Within DFT-HSE06, monoclinic CuSn2As3 (space group Cc) is found to have a calculated gap between the highest occupied and lowest unoccupied levels of 0.042 eV.
Within HSE03, a neutral vacancy on the Si sublattice (V_{Si}) in orthorhombic Ba3SiO (space group Imma) (simulation box of 30 atoms) (remark: doubtful: the moment doesn't fit the electron count, so bands are partly filled on this k-mesh) is found to have a calculated gap between the highest occupied and lowest unoccupied levels of 0.000 eV, a M_tot per cell of 1.749 Bohr magnetons and a maximum local spin moment of 0.073 Bohr magnetons.
Within DFT (LDA), Nb4AsP3 (space group Pm) is found to have a calculated gap between the highest occupied and lowest unoccupied levels of 0.000 eV.
Within DFT-HSE06, substitutional O on the N site (O_{N}) (site 7 of 7) in rhombohedral Sc3In2Al2N7 (space group R3m) (14.3% O-doped) is found to have a calculated gap between the highest occupied and lowest unoccupied levels of 0.000 eV.
Neutral Ga on the Sb site (Ga_{Sb}) (site 5 of 5) in rhombohedral Ga2Al5As2Sb5 (space group R3m) (simulation box of 42 atoms) was studied in DFT-HSE06, where its calculated gap between the highest occupied and lowest unoccupied levels equals 0.000 eV.
Neutral Li in an interstitial position (Li_{i}) in monoclinic TeSe2 (space group C2) (simulation box of 24 atoms) was studied in SCAN+rVV10, where its calculated gap between the highest occupied and lowest unoccupied levels equals 0.000 eV.
Within r²SCAN+D3(BJ)-ATM, substitutional S on the Cl site (S_{Cl}) (site 1 of 2) in tetragonal FrAuCl3 (space group I4/mmm) (1 in every 24 substituted) is found to have a calculated gap between the highest occupied and lowest unoccupied levels of 0.000 eV.
Li substituting for Pd in ZrPdSi (space group Pnma) (1 in 8) was studied in DFT-HSE06, where its calculated gap between the highest occupied and lowest unoccupied levels equals 0.000 eV.
Within DFT (LDA), monoclinic Cd3Hg3S5Te (space group Cm) is found to have a calculated gap between the highest occupied and lowest unoccupied levels of 0.000 eV.
Substitutional Sc on the Ti site (Sc_{Ti}) in orthorhombic TiSiC2 (space group Pmc21) (1 in every 8 substituted) was studied in DFT-PBEsol, where its calculated gap between the highest occupied and lowest unoccupied levels equals 0.000 eV.
Within DFT-r2SCAN, AgCu2BiF8 (space group I422) (remark: doubtful) is found to have a calculated gap between the highest occupied and lowest unoccupied levels of 1.274 eV.
Substitutional C on the N site (C_{N}) in inverse perovskite Ti3InN (1 in every 8 substituted) was studied in r²SCAN+D3(BJ), where its calculated gap between the highest occupied and lowest unoccupied levels equals 0.000 eV.
A neutral vacancy on the Sb sublattice (V_{Sb}) (site 2 of 6) in trigonal In5AlSb6 (space group P3m1) (simulation box of 36 atoms) was studied in DFT-PBEsol, where its calculated gap between the highest occupied and lowest unoccupied levels equals 0.000 eV.
Within DFT-HSE06, monoclinic Li2CrCl4 (space group C2/c) (remark: not the ground state) is found to have a calculated gap between the highest occupied and lowest unoccupied levels of 3.234 eV and a maximum local spin moment of 3.723 Bohr magnetons.
Substitutional Bi on the Te site (Bi_{Te}) (next to 1 Au and 2 Ga) in tetragonal AuGa5Te8 (space group P-42m) (6.25% Bi-doped) was studied in DFT (LDA), where its calculated gap between the highest occupied and lowest unoccupied levels equals 0.000 eV.
Neutral C in an interstitial position (C_{i}) in cubic Fe3Sn7 (space group Im-3m) (simulation box of 40 atoms) was studied in r²SCAN+SOC, where its calculated gap between the highest occupied and lowest unoccupied levels equals 0.000 eV.